Simulation summary

We ran r2SCAN on the zirconium titanium arsenide ZrTiAs2 (No. 123) and found that its E_f is -1.09 eV/atom.

When 1T-Ta2CS2 (No. 164) is calculated with vdW-DF3-opt2, the calculated density is 9.17 g cm⁻³, the energy above the convex hull of competing phases is 16 meV/atom and the density of states at the Fermi level is 0.26 per eV per atom.